{"compound": "gaseous PdF2", "system": "name: palladium difluoride", "method": "ωB97X-D3(BJ)", "remark": "a ground state's spin is unsure", "Pd-F distance (center to ligand) [Å]": 1.872, "F-Pd-F angle [degrees]": 180}